Calculated properties

Within hybrid DFT (HSE06), the carbon–hafnium complex (CN–HfAl) in AlN (charge +1, spin 1/2, about C3v symmetry, nucleus: N with 4 Al at 1.89 to 1.90 Å, 2.94 Å from the atom with the most spin, mean of 3 alike) is found to have a spin-up minus spin-down p occupation in the atom's PAW sphere of 0.039 electrons.
Within hybrid DFT (HSE06), the zirconium–nitrogen complex (Zr_Hf–Nᵢ) in monoclinic HfO₂ (charge 0, spin 1/2, about C1 symmetry, nucleus: O with 1 N at 1.38 Å, 2 Hf at 2.16 to 2.22 Å and 1 Zr at 2.32 Å, 1.38 Å from the atom with the most spin) (remark: this charge is never the stable one) is found to have a spin-up minus spin-down p occupation in the atom's PAW sphere of 0.160 electrons.
Ni on Al's site in α-Al2O3 (R-3c) (charge -2, spin 1/2, about C1 symmetry, nucleus: O with 3 Al at 1.77 to 1.87 Å and 1 Ni at 2.00 Å, 2.0 Å from the atom with the most spin) was studied in hybrid DFT (HSE06), where its spin-up minus spin-down p occupation in the atom's PAW sphere equals 0.003 electrons.
Within hybrid DFT (HSE06), the nitrogen–scandium complex (NO–ScZr) in monoclinic ZrO₂ (#14) (charge -1, spin 1/2, on the O site with 4 Zr at a mean 2.21 Å, about C1 symmetry, nucleus: O with 3 Zr at 2.15 to 2.28 Å and 1 Sc at 2.20 Å, 2.69 Å from the atom with the most spin) (remark: this charge is never the stable one) is found to have a spin-up minus spin-down p occupation in the atom's PAW sphere of 0.030 electrons.
Within hybrid DFT (HSE06), Al on Zr's site next to F on O's site in HfZrO4 (Pc) (polar orthorhombic phase, Hf and Zr in alternate (001) planes, charge +1, spin 1/2, on the O site with 2 Hf and 1 Zr at a mean 2.11 Å, about C1 symmetry, nucleus: O with 1 Al at 1.97 Å, 1 Zr at 2.08 Å, 1 Hf at 2.23 Å and 1 O at 2.27 Å, 2.27 Å from the atom with the most spin) (remark: a lower, rearranged state exists) is found to have a spin-up minus spin-down p occupation in the atom's PAW sphere of 0.218 electrons.
The lithium–lithium complex (Li_Ga–Liᵢ) in beta-Ga₂O₃ (#12) (charge 0, spin 1/2, on the Ga site with 4 O at a mean 1.84 Å, about C1 symmetry, nucleus: O with 2 Ga at 1.88 to 2.00 Å and 1 Li at 1.90 Å, with the most spin) was studied in hybrid DFT (HSE06) (remark: a lower, rearranged state exists), where its spin-up minus spin-down p occupation in the atom's PAW sphere equals 0.655 electrons.